[PET-OMAD-S (machine-learned potential)] AuInS₂ (space group P4̄m2): lowest zone-center optical phonon frequency (negative if imaginary) = -34.98 cm⁻¹
[vdW-DF2] ordered Sr₀.₅Ca₀.₅TiN₂ (space group P4mm): lowest zone-center optical phonon frequency (negative if imaginary) = 96.45 cm⁻¹
[r2SCAN] SrMgPtGe₂ (space group I4̄m2), +2.25% equibiaxial strain in (001), other strain components zero: lowest zone-center optical phonon frequency (negative if imaginary) = 59.78 cm⁻¹
[HSE06] TaZrV₂N₄ (space group Pmm2): V/N = 10.0 Å^3/atom